DFT results

Compound  Symmetry  Case  Functional  Remark  Result
an isolated pair of neutral Ru atoms  -  lowest electronic state found, relative to the separate atoms  scalar-relativistic MP2  not checked against measurements  two-body interaction energy at 1.1 Å separation 107.4 eV; two-body interaction energy at 1.2 Å separation 61.72 eV
L12 ZrIr₃  Pm-3m  -  PBEsol + Boltzmann transport  the same calculation in r2SCAN missed its lab check  phonon-limited electron mean free path at 295 K, calculated as ρλ divided by the phonon-limited resistivity 8.03 nm; current-weighted average mean free path of electrons at 295 K 10.6 nm
molecular O₂ interstitial defect in amorphous GaZnO (Ga/Zn = 1/1)  -  charge -2, as a peroxide ion, with O bonded to Zn at 1.96 Å, Ga at 2.01 Å, and O bonded to Ga at 1.98 Å, Zn at 2.18 Å  r2SCAN  a learned potential made the glass  O–O bond length 1.482 Å; highest local vibrational mode frequency of the defect (harmonic, frozen host) 856 cm^-1; average net Bader charge on that O -0.73 e
amorphous SiO2 with 4.1 OH per nm²  -  Si atom (in H3OSi; bonded to 2 H and O, and to O of the surface) of the adsorbed product of the step O-SiH2I* + H2O → O-SiH2(OH)* + HI (earlier: SiH2I2 binds at O-H and loses I as HI), coverage 0.69 per nm²  HSE06 ΔSCF on r²SCAN+rVV10 geometries  its lab check passed, but had no case like this; one small patch, and a learned potential made the glass; the surface is metastable, as it has a lower form; the product may have lower forms  Si 2p3/2 binding energy (referenced to the vacuum level of the adsorbate-free surface, calibrated to one measured line) 107.93 eV; Si 2p3/2 core-level shift with respect to the substrate line -0.98 eV
bare Cu(111)  -  surface Cu atom (bonded to 9 Cu, and to Ga of the adsorbate; level with the adsorbate-free surface's top heavy atom; one of 3 alike) beside intact adsorbed GaCl, coverage 1.14 per nm²  PBEsol ΔSCF on r²SCAN+rVV10 geometries  its lab check passed, but had no case like this  Cu 2p3/2 core-electron binding energy (CEBE) from EF on a scale anchored to one measured line 932.93 eV; Cu 2p3/2 core-level shift with respect to the substrate line 0.12 eV
Br/NiAl(110) with 17.3 Br atoms nm⁻² adsorbed on the originally clean surface  -  0.92 nm² cell  r²SCAN+rVV10  a rebuilt layer, which a real surface needn't reach; from a provisional projection  ⟨ICOHP⟩ of intact Al–Ni back bonds, before modification, surface Al sites taking up 1 added Br -1.38 eV; average Al-Ni back-bond ICOHP after surface modification (unbroken bonds, surface Al with 1 added Br) -1.51 eV
bare wurtzite ZnO(10-10)  -  ordered monolayer of the thiol C10H5F17S (R-SH → RS* + H*, R = 1H,1H,2H,2H-perfluorodecyl, H* on a surface anion), 2.98 molecules per nm², 1 per cell  rev-vdW-DF2  this kind of calculation missed its lab check  d_SAM (top uncoated-surface atom to top adsorbate atom, excl. H) 12.5 Å
fluorinated β-Ga2O3(010), with 2.9 terminal F and 8.7 bridging F per nm²  -  etch step HF(g) → F (on 1 Ga) + H (on 1 O) (HF splitting its H-F bond, starting over Ga and O), 1.37 nm² cell  HSE06-D3(BJ)//r²SCAN+rVV10  not checked against measurements; a higher saddle may lie on the way; the surface is metastable, as it has a lower form  activation energy from the adsorbed state 1.07 eV; ETS (relative to separated reactants) -0.11 eV; reverse barrier height 0.27 eV
bare Mo(110) surface  -  reaction C6H17N2Si* + H2O → SiMe2(NMe2)2 + OH* at a full inhibitor layer of bis(dimethylamino)dimethylsilane (bound by SiMe2(NMe2)2 → SiC6H17N2* + ½ H2; 2.0 per nm²), 1.54 nm² cell  r²SCAN+rVV10  this method missed its lab check on layers' densities and losses; other bonds change too  reaction energy before product desorption, relative to the separated reactants -0.93 eV; reaction energy including product desorption, relative to the separated reactants 0.06 eV; product desorption energy 0.98 eV
Al in place of one Si atom 2.6 Å below the Si/Ti-terminated Ti5Si3(0001) surface  -  -  RPBE on rescaled rev-vdW-DF2 geometries  the same calculation in rev-vdW-DF2 missed its lab check on pure metals  reaction energy ΔE for host + Al(s) → Al-substituted host + Si(s) 1.20 eV; seg. energy (ref. like site at depth 5.1 Å, negative favors this site) -0.07 eV
gas-phase dissociative electron attachment e⁻ + FeCpH → FeH⁻ + Cp  -  -  ωB97M-V//ωB97X-D3(BJ)  not checked against measurements  thermochemical threshold at 0 K 2.86 eV
amorphous HfO₂ with 6.7×10¹⁴ OH/cm²  -  tricarbonyl(trimethylenemethane)ruthenium adsorbed on a full inhibitor layer of trimethoxy(propyl)silane (bound by Si(nPr)(OMe)3 + H* → SiC5H13O2* + CH4O; 2.5 per nm²), 1.19 nm² cell  rev-vdW-DF2//r²SCAN+rVV10  not checked against measurements; one patch of a glass that a learned potential made  energy change on adsorption of the intact molecule (negative if bound) -0.43 eV
the gas-phase reaction Ru(cod)(CO)3 → Ru(CO)3 + cod  -  cod: 1,5-cyclooctadiene  ωB97M(2)//PBE0-D3(BJ)  not checked against measurements  bond strength as the dissociation enthalpy at T = 298 K 276.4 kJ mol⁻¹
polar orthorhombic (Pca21) Hf0.5Zr0.5O2 with Ti on 6.25% of the cation sites  -  (111) film at +2% biaxial strain, one quasi-random Hf15Zr15Ti2O64 cell, uniform polarization reversal with the polar and spacer layers swapping roles  PBEsol  not checked against measurements; another path to the same state is lower  polarization reversal barrier 50.7 meV per formula unit
NH adsorbed on Al-terminated γ-TiAl(110)  -  -  rev-vdW-DF2  -  net Bader charge of the adsorbate -1.52 e; change in work function due to adsorption of one adsorbate per 1.37 nm² -0.17 eV; largest harmonic frequency of the adsorbed species 3328 cm^-1
CHCHCHC* → CHCHCH* + C* on Si-terminated tetragonal WSi₂(112)  -  -  harmonic transition-state theory on optB88-vdW//rev-vdW-DF2  the same calculation in rev-vdW-DF2 missed its lab check on barriers; the surface itself rearranges; the barrier may be too low, as DFT didn't follow the whole path; a much lower path may exist  log10(kf/s⁻¹) at 200 °C -3.2; log10(kf/s⁻¹) at 300 °C -0.4; log10(kf/s⁻¹) at 400 °C 1.6; 300 °C reverse rate constant per site at unit coverages, log10(k/s⁻¹) 6.7
Sb on Se's site in free-standing monolayer 2H-MoSe2  -  -  dielectric-dependent range-separated hybrid r²SCAN  such values missed their lab check  E(+/0) - E_VBM 0.21 eV; E_CBM - E(+/0) 2.23 eV; (+1/0) charge transition level relative to the vacuum level -5.78 eV; E(0/−) - E_VBM 1.00 eV; E_CBM - E(0/−) 1.44 eV; (0/-1) charge transition level relative to the vacuum level -4.99 eV
Zr-substituted perovskite SrTiO₃ (3 Zr on Ti sites per 8 formula units)  -  one quasi-random cell, stress-free, space group P1  r²SCAN+rVV10  not checked against measurements  proportion of the valence band edge derived from oxygen states 0.97; Ti-projected weight of the conduction band edge 0.89; O-projected weight of the conduction band edge 0.08
amorphous indium gallium zinc oxide with an atomic ratio of In:Ga:Zn = 1:2:1  -  O atom (bonded to 2 In and 1 Ga at 1.91 to 2.10 Å), defect-free, quenched sample 2  r2SCAN  such values missed their lab check; a learned potential made the glass  ¹⁷O quadrupole coupling constant (C_Q) 4.97 MHz; η (EFG) 0.51
rhombohedral antimony(III) telluride  R-3m  Mg substitutional on Sb  r²SCAN+rVV10 with HSE06 band edges  this method missed its lab check  upper limit of the stable charge-state range 0.00 e; q_min (lowest stable charge state) -1 e
HBr on fluorinated monoclinic ZrO₂(-111) with 18.0 F/nm²  -  coverage 0.75 per nm², intact  r²SCAN+rVV10  not checked against measurements; the surface is metastable, as it has a lower form  E_slab+ads − E_slab − E_ads,free -0.38 eV
Te–I pair (neutral atoms, isolated)  -  lowest electronic state found  scalar-relativistic r²SCAN  -  highest occupied molecular orbital energy at a separation of 0.8 Å -3.59 eV; highest occupied molecular orbital energy at a separation of 0.9 Å -2.72 eV; highest occupied molecular orbital energy at a separation of 1 Å -2.77 eV; highest occupied molecular orbital energy at a separation of 1.1 Å -3.07 eV; highest occupied molecular orbital energy at a separation of 1.2 Å -3.31 eV; highest occupied molecular orbital energy at a separation of 1.3 Å -3.48 eV
amorphous indium gallium zinc oxide with an atomic ratio of In:Ga:Zn = 4:2:3  -  O atom (bonded to 3 In and 1 Zn; 3.80 Å from the defect) at interstitial H (charge -1; as H on metal; nearest metals Ga at 1.8 Å, In at 1.8 Å, Zn at 2.5 Å, In at 2.8 Å and Ga at 2.8 Å)  LAK on r²SCAN geometries  such values missed their lab check; a learned potential made the glass; usually not the lowest form at this charge  ¹⁷O quadrupole coupling constant (C_Q) 2.85 MHz
breaking of the Ti-O bond by HCl(aq) in titanium silicate modeled as the cluster Ti(OH)₃-OSi(OH)₃  -  3 further explicit waters, etchant at 1 mol/L, its parts already together, a path on which the metal first binds the new group  LC-ωPBE-D3(BJ)/SMD//B3LYP-D4  this method missed its lab check; includes the metal's uptake of water; the metal may hold too few waters; forms with a further bridge, which can be much lower, were left out  G(product complex) − G(separated reactants) at 25 °C 11.9 kJ mol⁻¹
the reaction WCp2* + O* → W(cyclo[CCHCHCHCH])(Cp)* + OH* on W(110)  -  -  harmonic transition-state theory on rev-vdW-DF2  this method missed its lab check on barriers  log10 of the forward rate constant in site⁻¹ s⁻¹ at 200 °C and unit coverages -4.5; log10 of the forward rate constant in site⁻¹ s⁻¹ at 300 °C and unit coverages -1.5; log10 of the forward rate constant in site⁻¹ s⁻¹ at 400 °C and unit coverages 0.6; 300 °C reverse rate constant per site at unit coverages, log10(k/s⁻¹) 3.3
Si(100)-2×1 saturated with one OH and one H per dimer (OH groups aligned on one side of the row)  -  band of the Hf-O stretch of O bonded to Hf and Si (mixed with the motion of the slab's own bonds; Si-O stretch of O bonded to Hf and Si; one mode per cell) at the reacting site after the step O-H* + HfCl4 → O-HfCl3* + HCl, 1.2 nm² cell  r²SCAN+rVV10  the product may have lower forms; less sure, as it couples to atoms that were held  harmonic frequency 480 cm^-1; harmonic wavenumber with deuterium substituted for hydrogen 480 cm^-1
amorphous indium gallium zinc oxide with an atomic ratio of In:Ga:Zn = 2:1:2  -  O atom (neighbours Ga at 1.79 Å (which has 4 O), Ga at 1.88 Å (3 O), Zn at 2.03 Å (6 O); 2.68 Å from the defect) at an O vacancy (charge 0; the missing O was bonded to 1 In and 2 Ga; nearest metals Ga at 1.2 Å, In at 1.9 Å, Ga at 2.1 Å, Ga at 3.3 Å and Zn at 3.4 Å)  HSE06 ΔSCF on r²SCAN geometries  not checked against measurements; a learned potential made the glass; it may ionize in a larger cell  ΔEB(O 1s) with respect to the pristine-film O average 0.02 eV
fragmentation of Rh(111)-bound BN(C(CH₃)(NCH₃))(CH₃) into adsorbed atomic boron and adsorbed N,N'-dimethylacetamidinate (Me-amd)  -  Me-amd: N,N'-dimethylacetamidinate  RPBE//rev-vdW-DF2  -  energy barrier for the surface reaction from the adsorbed initial state 1.73 eV
gaseous TiBr4⁺  -  doublet, cation of: titanium tetrabromide  ωB97X-D3(BJ)  -  zero point energy (ZPE) 0.113 eV; lowest vibrational frequency in the harmonic approximation 53 cm^-1; highest ν_harm 474 cm^-1
the gas-phase ion-pair formation e⁻ + FeF → Fe⁺ + F⁻ + e⁻  -  -  CCSD(T)//ωB97X-D3(BJ)  not checked against measurements; a ground state's spin is unsure  thermochemical threshold at 0 K 9.24 eV
C-doped GaAs (F-43m, 6.25% of As sites substituted, 1.4×10²¹ cm⁻³)  -  periodic array of neutral dopants, at the undoped r2SCAN lattice, no spin-orbit coupling  r2SCAN  not checked against measurements  Fermi level position below the valence band maximum of the undoped host at the same hole concentration with a jellium background 0.346 eV
2L WSe₂ (3R, AbA/BcB)  -  under a vertical pressure of 2 GPa, sites lettered from the bottom, anions in capitals  rev-vdW-DF2  not checked against measurements  calculated energy band gap 1.2 eV